| compound | space group | method | computed min. direct gap [eV] |
|---|---|---|---|
| KBSiS4 | I-4 | HSE06 | 4.705 |